{"formula": "cubic Ti5Ni3", "sg": "Im-3m", "xc": "HSE06 hybrid DFT", "volume per atom [Å^3/atom]": 13.9}
{"formula": "monoclinic CsAuTe2Se(110) slab", "sg": "C2/c", "case": "11.6 Å thick film", "xc": "DFT-LDA", "remark": "doubtful: it includes the strain energy of another functional's geometry", "specific surface energy [J/m²]": 0.25}
{"formula": "monoclinic SrYAgSe3(100) slab", "sg": "P21/m", "case": "8.0 Å thick film", "xc": "HSEsol", "calculated Eg (direct) [eV]": 2.123}
{"formula": "orthorhombic BeHg2S3", "sg": "Cmc21", "xc": "optPBE-vdW", "heat of formation [eV/atom]": -0.49}